We ran DFT (r2SCAN) on BaNaBr3 (Pnma) (temperature: 300) and found that its phonon thermal conductivity κ_ph in the direction where it is highest, from the Boltzmann equation with r2SCAN at room temperature is 0.49 W/m·K, its isotropic average of the lattice thermal conductivity tensor at room temperature without isotopic disorder (phonon Boltzmann equation, r2SCAN meta-GGA) is 0.42 W/m·K, its four-phonon (4ph) share of scattering among the phonons responsible for heat transport at room temperature from the Peierls–Boltzmann equation in r2SCAN is 24.0 %, its phonon MFP at 50% of cumulative κ_L at room temperature from the Boltzmann transport equation with r2SCAN is 3.8 nm, its r2SCAN-BTE κ_l ∥ a at room temperature is 0.49 W/m·K and its b-axis κ_l at room temperature obtained by solving the BTE with the r²SCAN functional is 0.40 W/m·K.
When Ac2Ge2O7 (P21/c) (temperature: 300) is calculated with DFT (r2SCAN), the phonon thermal conductivity κ_ph in the direction where it is highest, from the Boltzmann equation with r2SCAN at room temperature is 1.20 W/m·K, the isotropic average of the lattice thermal conductivity tensor at room temperature without isotopic disorder (phonon Boltzmann equation, r2SCAN meta-GGA) is 1.06 W/m·K, the four-phonon (4ph) share of scattering among the phonons responsible for heat transport at room temperature from the Peierls–Boltzmann equation in r2SCAN is 10.7 %, the phonon MFP at 50% of cumulative κ_L at room temperature from the Boltzmann transport equation with r2SCAN is 14.5 nm, the r2SCAN-BTE κ_l ∥ a at room temperature is 0.95 W/m·K and the b-axis κ_l at room temperature obtained by solving the BTE with the r²SCAN functional is 1.02 W/m·K.
When the (211) surface plane of Na3CN5 (Pm-3m) is calculated with DFT (r2SCAN) (remark: perhaps lowered by a distortion), the γ_surf is 1.4 J m⁻².
We ran HSE06+D3 on CdCu2GeO4 (P2/m) and found that its V/N is 12 Å3/atom.
When InMoTe2Br (Pca21) is calculated with r2SCAN+rVV10, the B_0 is 26 GPa.
We ran DFT (r2SCAN) on Al2Au2SrBa2O5 (P1) and found that its B_0 is 61 GPa.
We ran DFT (r2SCAN) on MgHfPt2Sb2 (I-42d) and found that its V/N is 21 Å3/atom.
When GeV2O6 (C2/m) is calculated with r2SCAN+U, the enthalpy of formation is -2.2 eV atom⁻¹.
We ran r2SCAN+rVV10 on the (100) surface of AlAs (Pbam) and found that its IP is 5.7 eV. Experiment gives AlAs (F-43m) an ionisation energy of 6 eV.
When the (0001) surface plane of SnPTe3 (R-3) is calculated with r2SCAN+rVV10, the γ_surf is 0.1 J m⁻².
When TiMg4N4 (P-1) is calculated with r2SCANh, the calculated band gap is 2.9 eV.
We ran hybrid DFT (HSE06) on Al2Ca3As4 (C2/c) and found that its V/N is 24 Å3/atom.